BaZrP$_{2}$ (R$\bar{3}$m, no. 166) by r²SCAN -> lattice constant a 3.993 Å, lattice parameter c 21.74 Å, density 4.822 g/cc, average distance from each atom to its closest neighbor 2.830 Å
In$_{3}$GaAlP$_{5}$ (R3m, no. 160) by PET-OMAD-S (machine-learned potential) -> lowest zone-center optical phonon frequency (negative if imaginary) 40.95 1/cm, κ$_{l}$,avg (300 K) 24.35 W/(m K), 300 K lattice thermal conductivity (LTC) transverse to the c axis 27.85 W/(m K), c-axis lattice thermal conductivity at 300 K 17.35 W/(m K), direction-averaged lattice contribution to the thermal conductivity at 300 K with every element isotopically pure 24.58 W/(m K)
CsNaHgSe$_{2}$ (I$\bar{4}$m2, no. 119) by vdW-DF-C09 -> C$_{13}$ 14.52 GPa, C$_{33}$ 29.39 GPa, C$_{44}$ 12.85 GPa, ν$_{H}$ 0.254, polycrystalline longitudinal sound velocity 2.681 km s⁻¹, polycrystalline transverse sound velocity 1.539 km s⁻¹
AsBi4P (Cm) by r2SCAN+D3(BJ) -> mean separation ⟨d⟩ between phosphorus and its 3 closest neighbors 2.692 Å, mean separation ⟨d⟩ between bismuth and its 3 closest neighbors 2.879 Å